We ran r2SCAN molecular dynamics on one impact of a neutral 50 eV Ar atom on silicon (100) (clean p(2×2) buckled-dimer starting surface, added fluorine coverage 13.5 nm⁻²) (incident along the normal, on a line that passes 1.99 Å from F 0.9 Å above the top and 1.23 Å from F 0.2 Å below the top, slab at 0 K) (remark: one trajectory, not a mean) and found that its Ar projectile depth at deepest penetration (from the topmost host atom, positive downward) is 3.04 Å, its closest approach d_min of the incident particle to any F atom is 1.62 Å, its closest approach d_min of the incident particle to any Si atom is 1.62 Å, its maximum recoil energy of any Si target atom is 9.74 eV and its maximum recoil energy of any F target atom is 10.22 eV.